DFT results

With r2SCAN on HSE06 geometries, we obtain for a pair made of hafnium-site niobium and an interstitial hydrogen atom (Nb_{Hf}–Hᵢ) in monoclinic HfO₂ in #14 (charge -1, spin 1/2, about C1 symmetry, nucleus: Hf with 7 O at 2.01 to 2.27 Å, 3.9 Å from the atom with the most spin) (remark: hardly checked against measurements for such a metal; the isotropic part lacks core polarization) an isotropic ¹⁷⁷Hf hyperfine coupling a of 5.66 MHz and an axial ¹⁷⁷Hf hyperfine coupling b (A∥ = a + 2b) of 0.35 MHz.
Calculations on a pair made of hafnium-site silicon and interstitial oxygen (Si_{Hf}–Oᵢ) in ordered Hf₀.₅Zr₀.₅O₂ in #7 (polar orthorhombic phase, Hf and Zr in alternate (001) planes, charge +1, spin 1/2, about C1 symmetry, nucleus: Hf with 7 O at 2.02 to 2.28 Å, 3.1 Å from the atom with the most spin) with PBEsol on HSE06 geometries (remark: this charge is never the stable one; the isotropic part lacks core polarization) yield an isotropic ¹⁷⁷Hf hyperfine coupling a of 11.0 MHz and an axial ¹⁷⁷Hf hyperfine coupling b (A∥ = a + 2b) of 4.86 MHz.
With r2SCAN on HSE06 geometries, we obtain for F on O's site next to Ti on Hf's site in HfSiO4 in I41/amd (charge -1, spin 1, about Cs symmetry, nucleus: Hf with 8 O at 2.10 to 2.31 Å, 3.55 Å from the atom with the most spin) (remark: hardly checked against measurements for such a metal; the isotropic part lacks core polarization) an isotropic ¹⁷⁷Hf hyperfine coupling a of 6.61 MHz and an axial ¹⁷⁷Hf hyperfine coupling b (A∥ = a + 2b) of -0.17 MHz.